Simulation summary

crystal, symmetry, functional, static permittivity
zirconium tetrachloride, "C2/m, No. 12", r²SCAN+rVV10, 7.5